{"formula": "Al substituting for Cu at the Σ5 (210)[001] symmetric tilt grain boundary in fcc Cu", "case": "one Al atom per 0.14 nm² of boundary, pulled along its normal at 0 K with the lateral lattice held, 30-site bicrystal 3.6 Å across at its narrowest with boundaries 12 Å apart, strain counted from the clean bicrystal's length, tension positive", "xc": "RPBE", "tensile stress at 0% strain [GPa]": -2.0, "tensile stress at 3% strain [GPa]": 2.6, "tensile stress at 6% strain [GPa]": 6.5, "tensile stress at 9% strain [GPa]": 9.6, "tensile stress at 12% strain [GPa]": 12.0, "tensile stress at 15% strain [GPa]": 13.6}